Calculated properties

Q: What does PBEsol on rescaled r2SCAN geometries give for one Cl atom captured by the Zr monovacancy in Si2Zr [Cmcm] (Cl at Zr vacancy, 3 Zr and 7 Si neighbours, host Si displaced off lattice sites, vacancy formation included, Cl2 gas and elemental Zr references) (remark: not checked against measurements)?
A: The dissolution energy neglecting zero-point vibrations is 5.26 eV and the solution energy including r2SCAN zero-point energy is 5.28 eV.